DFT results

α-cristobalite SiO2(101) with 4.9 single silanols per nm², C atom (in C2H6AlO; bonded to 2 H, C and Al) of the adsorbed product of the step O-AlEt2* + H2O → O-AlEt(OH)* + C2H6 (earlier: AlEt3 monomer binds at O-H and loses Et as C2H6), coverage 0.61 per nm²; r2SCAN ΔSCF on r2SCAN+rVV10 geometries (remark: not checked against measurements; the product may have lower forms); C 1s binding energy shift relative to C bonded to 2 H, C and Al in gas-phase triethylaluminum -0.30 eV; initial-state part of the C 1s shift (relative to C bonded to 2 H, C and Al in gaseous AlEt3) 0.12 eV; final-state (screening) part of the C 1s shift (relative to C bonded to 2 H, C and Al in gaseous AlEt3) -0.42 eV
low-density amorphous InGaZnO4 (5.53 g/cm³), O atom (bonded to 2 In and 1 Ga at 1.82 to 2.20 Å), quenched structure 1, no defects; DFT (r2SCAN) (remark: such values missed their lab check; a learned potential made the glass); ¹⁷O quadrupole coupling C_Q (eQV_zz/h) 4.66 MHz; quadrupolar asymmetry parameter η_Q 0.58